Computed values

crystal  space group  functional  result
C8H18Cd2Cl4N2O6  P2_1/c  r²SCAN+rVV10  average electron effective mass 1.10 m0
SrFeRuGe2  I-4m2  r2SCAN meta-GGA  formation energy per atom -0.40 eV per atom